Calculated properties

| formula | symmetry | case | theory | result |
|---|---|---|---|---|
| InAlPAs | Pmn21 | - | MACE-MPA-0 (machine-learned potential) | V/N 25 Å3/atom |
| Bi5SbTe9 | - | sheet | PBEsol+D3 | CBM depth below vacuum 4.6 eV |
| MnZnBr4 | P2/m, No. 10 | two-dimensional (2D) nanosheet, 1-layer-thick film | HSE06 | max. atomic spin moment ms 4.542 Bohr magnetons |
| VNbO4 | Imm2, No. 44 | nitrogen substitutional on oxygen (N_{O}) (next to 1 Nb and 1 V), with 6.25% nitrogen | GGA-PBEsol | a-axis lattice constant 3.919 Å; unit cell dimension b 6.106 Å; c-axis length 8.754 Å; average distance from the impurity site to the 2 nearest atoms 1.792 Å; relative change in volume per atom -0.433 % |